[r2SCAN+rVV10] tetragonal ZnB2Se4 (102) (I-42m, no. 121): surface energy = 0.37 J/m2